First-principles data

HSE06 gives rhombohedral MgMnO3 [R-3, No. 148] a static dielectric constant of 12.